First-principles data

| Formula | Space group | Theory | Result |
|---|---|---|---|
| TiTaMn2 | P4/mmm | r2SCAN | interband part of Im ε(ω) at a photon energy of 0.5 eV 29; interband part of Im ε(ω) at a photon energy of 0.75 eV 26; interband part of Im ε(ω) at a photon energy of 1 eV 11; interband part of Im ε(ω) at a photon energy of 1.25 eV 13; interband part of Im ε(ω) at a photon energy of 1.5 eV 17; interband part of Im ε(ω) at a photon energy of 2 eV 25 |
| IrBi4 | R-3m, No. 166 | r²SCAN+rVV10 | NN Ir–Bi separation 2.81 angstrom |
| CsBe2SbCl8 | R-3, No. 148 | HSE06 | calculated electronic band gap 4.25 eV |
| Hg2IrF8 | C2/m, No. 12 | r2SCAN | hole band mass in a direction inclined at 3° to [001] 4.4 mₑ |
| ordered Mg0.25Hg0.5Cd0.25Se | I-42m, No. 121 | r²SCAN+rVV10 | calculated lowest direct bandgap including spin-orbit interaction 0.55 eV |
| Pb2ScAlSe5 | Cmc21 | r²SCAN+rVV10 | mean atoms-in-molecules (AIM) charge on Pb 1.00 e; mean atoms-in-molecules (AIM) charge on Sc 1.80 e; mean atoms-in-molecules (AIM) charge on Al 2.22 e; mean atoms-in-molecules (AIM) charge on Se -1.21 e |
| Ag2AuGe | C2/c, No. 15 | r2SCAN | calculated band-gap energy (incl. SOC) 0.00 eV |
| Sr6Sb2PS | P21/c, No. 14 | r²SCAN+rVV10 | N(E_F) 0.23 per eV per atom |
| Ca4PdCu | C2/c, No. 15 | r2SCAN | L* (CIELAB colour) 87; CIE 1976 a* coordinate -6; CIE b* 19; C*_ab 20 |
| Cu6Zn5Al | Cmmm, No. 65 | r2SCAN | N(E_F) 0.22 per eV per atom |
| BaSn(AsO4)2 | P-3, No. 147 | r2SCAN | barium electric field gradient (V_zz) 7.71 ×10²¹ V/m²; asymmetry parameter of the electric field gradient at Ba 0.00; magnitude of the Ba quadrupole coupling constant 44.0 MHz; Ba NQR frequency ν_NQR (highest line) 22.0 MHz; tin electric field gradient (V_zz) -3.77 ×10²¹ V/m²; asymmetry parameter of the electric field gradient at Sn 0.00 |
| Sc3Cu2 | P4/mmm, No. 123 | r2SCAN | mean Bader atomic volume of scandium 14.9 Å³; mean Bader atomic volume of copper 23.5 Å³ |
| Sc2TiNiCu2Al3 | Amm2 | r2SCAN | real relative permittivity (n² − k²) at 633 nm -3.6; optical dielectric constant (imaginary part, 633 nm) 22 |
| PuTiF6 | P-1, No. 2 | r²SCAN+U | magnitude of the spin contribution to the plutonium magnetic moment in the presence of SOC 4.25 Bohr magnetons; magnitude of the spin contribution to the titanium magnetic moment in the presence of SOC 0.72 Bohr magnetons; net spin magnetic moment including spin–orbit interaction 5.86 μB per formula unit |
| Mg4Ir3Cu | I4/mmm, No. 139 | r2SCAN | density of states at the Fermi level with spin-orbit coupling 0.49 per eV per atom; cohesion energy calculated with SO coupling 4.01 eV atom⁻¹ |
| Hf2Fe2Ir2ZnAl | P-4m2 | r2SCAN | maximum sphere-projected spin moment 2.34 Bohr magnetons; energy difference E_non-AM − E_AM between the most stable non-altermagnetic and altermagnetic orders -14 meV per magnetic atom |